Computed values

At the SevenNet-0 (machine-learned potential) level, Si4GeC3 [P-43m] (-3% biaxial strain in the (110) plane) shows an E_strain of 17.07 meV/atom and a mean in-plane stress (negative in compression) of -7.245 GPa.